Computed values

| Formula | Space group | Case | Method | Remark | Result |
|---|---|---|---|---|---|
| lead tin oxide PbSnO2 | P4mm | nanosheet, 1 layer thick | DFT (LDA) | - | cleavage energy E_cl 0.62 J m-2 |
| Pd-Au-Sn-Bi compound PdAuSn6Bi2 | P2 | (001) face, slab thickness = 11.7 Å | DFT (PBEsol) | doubtful | DOS within ~0.2 eV of E_F 0.488 states/eV per atom |
| WVSe2Te2 | P-6m2 | - | rVV10 | - | lattice parameter a 3.477 Å; unit-cell parameter c 13.64 Å |
| cristobalite-type BPO4 | - | Si atom occupying a B lattice site, 1 in every 5 substituted | optB88-vdW | - | total spin magnetic moment of the cell 1 Bohr magnetons; largest local spin magnetic moment μ_spin 0.394 Bohr magnetons |
| ordered Sc0.5In0.5N | R-3m | neutral Sc-on-In antisite, pure-element reservoirs, 32-atom supercell | DFT (LDA) | doubtful: it includes the strain energy of another functional's geometry | defect formation energy -4.39 eV |
| PdSe2 | Pa-3 | neutral Pd vacancy, 24-atom cell, Pd-rich | DFT (PBE) | doubtful: it includes the strain energy of another functional's geometry | defect formation energy 0.51 eV |
| 4H-Ge | P63/mmc | (0001) face, 6.6 Å thick hydrogen-passivated film | r²SCAN+D3(BJ) | - | VBM depth below vacuum 4.70 eV |
| GeSiO4 | Cmmm | (100) surface, 6.1 Å film | WC | doubtful: it includes the strain energy of another functional's geometry | surface energy 1.16 J m-2 |
| Bi3SbTe6 | Pm | sheet, 3 layers | PET-MAD-S 1.6+D3(BJ) (machine-learned potential) | - | cleavage energy E_cl 0.34 J m-2 |
| CaBiS2F | - | nanosheet | DFT (LDA) | - | EA 4.61 eV |
| CrCo3S4Br4 | - | sheet | DFT (PBEsol) | doubtful: it includes the strain energy of another functional's geometry | mixing energy relative to isostructural CrSBr and CoSBr sheets 28.36 meV per atom |
| Bi2Sb2S3Te3 | Cm | - | PET-OMAD-S+D3(BJ) (machine-learned potential) | - | E_f -0.28 eV/atom |
| LiNbWO6 | R3 | Na substituting for Li, 1 in 4 | HSE06@PBE | - | calculated largest gap near E_F 4.361 eV; calculated gap between the highest occupied and lowest unoccupied levels 4.361 eV |
| titanium chloride TiCl4 | P2/c | - | optB88-vdW | - | bulk modulus K 17 GPa |
| titanium molybdenum nitride TiMoN | I-4m2 | - | DFT (PBE) | - | lattice parameter a 4.246 Å; unit-cell parameter c 8.029 Å; mass density 7.241 g/cm³; mean nearest-neighbour distance 2.083 Å; closest atom–atom distance 2.079 Å |
| Si2GeN4 | P21/m | C substituting for N (site 2 of 4), 1 in 16 | MS2 | doubtful: it includes the strain energy of another functional's geometry | substitution energy 3.34 eV |